First-principles data

Q: What does PBE give for hexagonal SrZrZn6Ge3 [P-6]?
A: The DOS near EF (about ±0.4 eV) is 0.257 states/eV per atom.

Q: What does PBE give for hexagonal Sn3C2Ge [P6_3mc]?
A: The DOS near EF (about ±0.4 eV) is 0.180 states/eV per atom.